Simulation summary

PH3(ads) on Mo5Si3(110) with Si termination by detailed balance with unit sticking on r2SCAN+rVV10//rev-vdW-DF2 (remark: the same calculation in rev-vdW-DF2 missed its lab check on binding energies) -> log10 of the thermal desorption rate constant k_des in s⁻¹ at 200 °C 0.7, log10 of the thermal desorption rate constant k_des in s⁻¹ at 300 °C 3.4, log10 of the thermal desorption rate constant k_des in s⁻¹ at 400 °C 5.3